Formula, Space group, experimental value, Theory, Remark, Formation energy [eV/atom]
TaSi₂, P6/mmm, TaSi2 (P6222): formation enthalpy = -115.9 kJ/mol (298 K), DFT (PBE), doubtful: it includes the strain energy of another functional's geometry, 0.03
Ba₂TiVS₆, P3̄m1, -, DFT-LDA, doubtful: it includes the strain energy of another functional's geometry, -1.71
ScNbGa₄, F222, -, PET-OMAD-S (machine-learned potential), -, -0.31
Sn₆GeSi₃, Cm, -, DFT (PBEsol), -, 0.10
Cd₃ZnSe₄, Pc, -, PET-OMAD-S+D3(BJ) (machine-learned potential), -, -0.50
Ge₂Ga₂S₅, P3̄m1, -, rev-vdW-DF2, -, -0.50
SnGeSe₄, P3̄m1, -, MACE-MPA-0 (machine-learned potential), doubtful: it includes the strain energy of another functional's geometry, -0.21
Cd₂SSe, R3̄m, -, DFT (PBEsol), doubtful: it includes the strain energy of another functional's geometry, -0.54
GeSiO4, P2, -, DFT (PBEsol), -, -2.25
PbCuH₄, P4/mmm, -, MACE-MPA-0 (machine-learned potential), doubtful: it relaxed to a cell whose proportions differ from the given one's by over 8%, 0.40
ScSb₃Se₂Te₄, R3m, -, DFT-LDA, -, -0.47
quartz-type GeO₂, -, formation enthalpy = -131.7 kcal/mol (quartz type), AM05, doubtful: it includes the strain energy of another functional's geometry, -1.60
pyrite-type TiO₂, -, "TiO2 (rutile, P42/mnm): formation enthalpy = -912 kJ/mol (298 K)", vdW-DF-C09, -, -3.30
AuNiIn₈, C222, -, DFT (PBEsol), -, -0.06
FeTe, P63/mmc, -, DFT (PBEsol), -, 0.16
GeSn2SiO8, C2/m, -, MACE-MPA-0 (machine-learned potential), -, -1.97
Sn₂C₅Si, R3m, -, SCAN, -, 1.14
SrCaZr₂O₆, Imm2, -, DFT (PBE), -, -3.29
YSc₂Ga₂N₅, R3̄m, -, r2SCAN meta-GGA, -, -1.26
ScCd₂, Fd3̄m, -, RPBE, doubtful: it includes the strain energy of another functional's geometry, -0.13
Ru₂CO, P6̄m2, -, MACE-MPA-0 (machine-learned potential), -, 0.06
Ti₂SiGe, Immm, -, PET-OMAD-S (machine-learned potential), -, -0.57
TaWS2Se2, P-6m2, -, r2SCAN meta-GGA, doubtful: it includes the strain energy of another functional's geometry, -0.86
CrPbO₄, Cmmm, CrPbO4 (P21/c): formation enthalpy = -930.9 kJ/mol (298.15 K), BLYP, doubtful: it includes the strain energy of another functional's geometry, -1.34